Simulation summary

SiO2/GaN(1-100) stack, Ga dangling bond (backed by three N) (charge 0; spin moment 1 μB; 0.6 Å into the GaN from the interface; nearest its centre are Ga at 0.0 Å, N at 2.0 Å and N at 2.0 Å) in a stack by PBEsol on HSE06 geometries (remark: atoms' shifts narrowly missed their lab check; one small model of the interface) => defect-induced initial-state O 1s binding-energy shift averaged over 2 atoms 3.2 Å from the defect center 0.07 eV, defect-induced initial-state N 1s core-level shift for one atom 3.2 Å from the defect center -0.01 eV, defect-induced initial-state Ga 2p binding-energy shift averaged over 3 atoms 3.3 Å from the defect center 0.03 eV, defect-induced initial-state O 1s core-level shift for one atom 3.3 Å from the defect center 0.12 eV